Compound & Symmetry & Case & Method & Remark & Specific surface energy [J m⁻²] \\
\hline
AlFe$_3$Ge(10$\bar{1}$1) slab & R$\bar{3}$m & 8.4 Å film & MACE-MPA-0 (machine-learned potential) & - & 1.6 \\
Pb$_2$SeTe(11$\bar{2}$0) slab & R3m & 4.3 Å film & PET-OMAD-S (machine-learned potential) & - & 0.3 \\
Ti2TaRu6Al3 & P-3m1 & (10-10) surface, 3.7 Å film & PET-OMat-S (machine-learned potential) & - & 2.6 \\
Ba3Mg2 & P4/mmm & (101) surface, 12.6 Å film & DFT (LDA) & doubtful: it includes the strain energy of another functional's geometry & 0.7 \\
Nb3VN4 & P3m1 & (11-20) surface, 6.2 Å film & hybrid DFT (HSE06) & doubtful: it includes the strain energy of another functional's geometry & 1.2 \\
tetragonal double perovskite AuAgCs$_2$Cl$_6$(100) slab & - & 7.2 Å film & DFT (r2SCAN) & - & 0.2 \\
InAg$_3$(100) slab & I4/mmm & 6.2 Å film & PET-MAD-S 1.6 (machine-learned potential) & - & 0.9 \\
Au5Ag4Al & P4/mmm & (110) surface, 6.2 Å film & hybrid DFT (HSE06) & doubtful: it includes the strain energy of another functional's geometry & 0.9 \\